DFT results

* gaseous LaMe3⁺, doublet, cation of: trimethyllanthanum: ωB97X-D3(BJ) shortest La-C distance (center to ligand) 2.394 Å, longest La-C distance (center to ligand) 2.808 Å, smallest C-La-C angle 90 degrees, largest C-La-C angle 103 degrees
* Si0.5Ge0.5(100)(2×1) surface with one hydrogen atom bonded to each end of every dimer, F atom (in C5H3F6O2; bonded to C; one of 6 alike) of reacted hexafluoroacetylacetone (enol) (turned into C5H3F6O2 (with H from the slab, on Si)), θ = 0.82 nm⁻²: PBEsol ΔSCF on r2SCAN+rVV10 geometries (remark: not checked against measurements; one random arrangement of the alloy; other products may be lower) core-level F 1s binding-energy shift (relative to F bonded to C in gaseous Hhfac, 1.34 Å from its heavy neighbour) -1.85 eV
* Al4Ca (No. 139), jump of one matrix aluminum atom into an adjacent vacant aluminum site, diffusion jump from the 4d to the 4e aluminum position, 2.65 Å long, Δr = (0, 0.5, 0.14) in lattice coordinates: r2SCAN + a wind-force scattering model (remark: this method missed its lab check; the scattering model may not suit this case) electron-wind coefficient K, the wind's effective charge times the resistivity (negative if pushed along the electron flow) (current along the jump) -92 μΩ cm, electron-wind coefficient K, the wind's effective charge times the resistivity (negative if pushed along the electron flow) (current along c) 30 μΩ cm, electron-wind coefficient K, the wind's effective charge times the resistivity (negative if pushed along the electron flow) (current across c) -152 μΩ cm
* gaseous PCl2(NHtBu): PBE0-D3(BJ) dipole moment 3.58 D, HOMO energy -7.40 eV, computed HOMO-LUMO gap 6.58 eV, zero-point energy 374.6 kJ/mol, standard entropy at 298 K 428 J/(mol K), harmonic wavenumber of the strongest infrared band 1257 cm-1
* aqueous-phase hydrolysis of the Si–C linkage in SiF3-CH3, a cluster mimicking a low-dielectric-constant organosilicate, with the assistance of NH3, 3 additional explicit H₂O, etchant at 1 mol L⁻¹, associative reaction path: r2SCAN-D4/SMD//B3LYP-D4 (remark: this method missed its lab check) Gibbs energy barrier at 25 °C (largest rise from the reactants or any minimum reached first) 131.1 kJ/mol, log10 of the Eyring rate per bond in s⁻¹ (25 °C, 1 mol/L of etchant) -10.2
* cyclic CCH(O)CCHCHCH adsorbed on the Mo(111) surface: rev-vdW-DF2 net Bader charge on the adsorbate -2.03 e, work function change on adsorption (one adsorbate per 1.2 nm²) -0.20 eV, highest harmonic wavenumber of the adsorbate 3095 cm-1
* CH3CH2CH3 adsorbed on the Si-terminated NiSi2(111) surface: rev-vdW-DF2 C-C bond length within the adsorbate 1.53 Å
* CH2 adsorbed on Al-terminated theta-CuAl2(001): optB88-vdW//rev-vdW-DF2 (remark: the same calculation in rev-vdW-DF2 missed its lab check) formation energy (against CH4(g) and H2(g)) 0.20 eV
* one ruthenium atom incorporated on the silicon sublattice in the outermost plane of the silicon-terminated (10-12) face of NbSi2, Ru displaced from the lattice site after relaxation: RPBE on rescaled rev-vdW-DF2 geometries (remark: the same calculation in rev-vdW-DF2 missed its lab check on pure metals) substitution energy (Ru taken from solid Ru, Si returned to solid Si) 1.68 eV, segregation energy (from the like site 4.1 Å deep, negative if this site is favored) -0.10 eV
* P substituted for Ti at the (011) twin boundary in TiSi2 (C54 structure), solute loading 3.53 atoms nm⁻², a the shortest axis, c the longest: PBEsol + Landauer transport (remark: the same calculation in r2SCAN missed its lab check on pure metals' clean boundaries; may not be converged) specific resistance added to the clean boundary's 1.23 fΩ m², specific resistance 2.02 fΩ m², mean electron reflection probability 55.2 %, Landauer conductance per area 0.2736 ×10¹⁵ S/m²
* CoAl (No. 221), bound O–vacancy pair, with the vacancy on the Co site,: RPBE on rescaled r2SCAN geometries (remark: not checked against measurements; run without spin, though r2SCAN would give the crystal moments) log10 of the vacancies per host atom needed to trap half of the O (100 °C) -25.4, log10 of the vacancies per host atom needed to trap half of the O (400 °C) -14.2, log10 of the vacancies per host atom needed to trap half of the O (800 °C) -9.0
* Al3Sc(132) surface, L12 structure, unreconstructed, vicinal to (111), lowest-energy edge termination in PBEsol at midway chemical potentials, whose least coordinated atom is Sc with 6 neighbours, with 0.33 more Sc atoms per period than the crystal and its terraces would have: DFT (PBEsol) (remark: not checked against measurements) work function 3.55 eV
* antipolar orthorhombic (Pbca) HfO2 co-doped with 3.12 cat.% Sc and 3.12 cat.% Ta, stress-free, Hf30ScTaO64 SQS supercell, one configuration: r2SCAN+rVV10 (remark: not checked against measurements) shortest edge of the pseudocubic cell 4.986 Å, middle edge of the pseudocubic cell 5.043 Å, longest edge of the pseudocubic cell 5.214 Å
* amorphous Al2O3 with 7.2×10¹⁴ OH/cm², reaction PhSH → SPh* + H* (by S-H scission; PhSH = benzenethiol), simulation cell cross-section 1.11 nm²: rev-vdW-DF2//r2SCAN+rVV10 (remark: r2SCAN+rVV10 missed its lab check on barriers; one patch of a glass that a learned potential made; the slab has a lower form) activation barrier (from the adsorbed state) 0.70 eV, transition-state energy (relative to the separated reactants) -0.27 eV
* H-transfer step from adsorbed Rh(C2H5)(CO)2 to the Rh(111) surface, Rh(C2H5)(CO)2* → Rh(C2H4)(CO)2* + H*: rev-vdW-DF2 (remark: this method puts whole depositions too far uphill) reaction energy (each species adsorbed separately) -0.42 eV
* a-HfO2 between two TiN(001) contacts (5.2 extra O/nm²), mean line of the regular O atoms 3 to 5.5 Å from the metal in the amorphous HfO2 in a stack: LAK ΔSCF on r2SCAN geometries (remark: one small model of the interface; the stack has a lower, rebuilt form; the oxide's binding energies are probably too high) core-level O 1s binding energy (from the Fermi level, calibrated to one measured line) 530.01 eV
* pristine (10-10) facet of β-phase Si3N4, etch step HF(g) → F (on 1 Si) + H (on 1 N), with the surface's N-Si parted (HF splitting its H-F bond, starting over Si and N), supercell cross-section 1.32 nm²: r2SCAN+rVV10 (remark: charges from the smooth valence density) Bader charge of the reacting N atom at the transition state -2.29 e, Bader charge of the reacting Si atom at the transition state 3.10 e, Bader charge of the reacting F atom at the transition state -0.82 e, Bader charge of the reacting H atom at the transition state 0.74 e
* non-crystalline InGaZnO4, O atom (neighbours Ga at 1.83 Å (which has 4 O), Ga at 1.88 Å (4 O), Zn at 1.97 Å (4 O); 2.42 Å from the defect) at interstitial H (charge 0; as H on metal; nearest metals Zn at 1.7 Å, Zn at 2.7 Å, Zn at 2.8 Å, Ga at 2.9 Å and Zn at 3.0 Å): DFT (r2SCAN) (remark: a learned potential made the glass; this form is never the stable one in HSE06) isotropic ¹⁷O hyperfine coupling -69.0 MHz, principal ¹⁷O hyperfine value (smallest in size) -54.0 MHz, principal ¹⁷O hyperfine value (middle in size) -54.0 MHz, principal ¹⁷O hyperfine value (largest in size) -100 MHz
* free-standing (111) slab of polar orthorhombic (Pca21) ZrO2 with 5 cation layers, c as polar axis, both surfaces N-substituted, each with 1 × 2 N replacing 1 × 3 O per 46 Å²: r2SCAN on r2SCAN+rVV10 geometries (remark: not checked against measurements; it may have no barrier to the lower form; only metastable) vacuum level at the polarization's positive face minus that at its negative face 0.17 eV
* Al (No. 225), free-standing (111) nanofilm (thickness 0.92 nm), thickness 4 ML, temperature 300 K, current direction [1-21]: RPBE on rescaled r2SCAN geometries (remark: not checked against measurements) ballistic conductance per width (Fermi level shifted by -0.2 eV) 15.0 G₀/nm, ballistic conductance per width (Fermi level shifted by -0.1 eV) 15.9 G₀/nm, ballistic conductance per width (Fermi level shifted by +0.1 eV) 16.5 G₀/nm, ballistic conductance per width (Fermi level shifted by +0.2 eV) 16.7 G₀/nm
* zinc-blende BP (F-43m), F on P's site, neutral, F relaxed off the site, 1e20 defects/cm³: PBEsol (partly with r2SCAN force constants) + T-matrix and Boltzmann transport (remark: the same calculation in r2SCAN missed its lab check; from a small supercell, whose images affect the defect strongly) lattice thermal conductivity at 300 K (free paths limited by boundaries to 20 nm) 23.6 W/(m K), lattice thermal conductivity at 300 K (free paths limited by boundaries to 100 nm) 46.2 W/(m K), lattice thermal conductivity at 300 K (free paths limited by boundaries to 1000 nm) 73.7 W/(m K)
* amorphous Ta2O5 with 4.7 OH per nm², carrying the product of O-H* + Ru(tmm)(CO)3 → O-Ru(CO)3(tmm·H)*, reaction Ru(CO)3(tmm·H)* + H2 → Ru(CO)2(tmm·H)(H2)* + CO, 1.27 nm² cell, gas at 10 Pa: transition-state theory on optB88-vdW//r2SCAN+rVV10 (remark: not checked against measurements; a lower path may exist; one patch of a glass that a learned potential made; the slab has a lower form; with estimated vibrations) log10 of the rate constant of the reaction from the adsorbed state in s⁻¹ (250 °C) -1.1
* monoclinic HfO2, Ag_i center, overall spin moment 0 μB when the defect charge is +3, 1 μB when it is +2: DFT (r2SCAN) (remark: this method missed its lab check) transition level above valence band (+3/+2) 0.53 eV, transition level below conduction band (+3/+2) 4.05 eV
* gas-phase reaction SiPh(OMe)3 + NH3 → SiPh(NH2)(OMe)2 + MeOH: ωB97M(2)//PBE0-D3(BJ) (remark: not checked against measurements) reaction enthalpy at 298 K 47.0 kJ/mol